First-principles data

formula & system & method & remark & O-Si bond distance [Å] & O–P bond length to the adsorbate [Å] \\
\hline
low-cristobalite SiO$_{2}$ (101) facet terminated by single silanols at 4.9/nm² & surface O atom (bonded to Si, and to P of the adsorbate; 0.1 Å above the adsorbate-free surface's top heavy atom) beside the adsorbed product of the step O-H* + PO(OMe)3 → O-PO(OMe)2* + MeOH, coverage 0.61 per nm² & r²SCAN+rVV10 & the product may have lower forms & 1.65 & 1.58 \\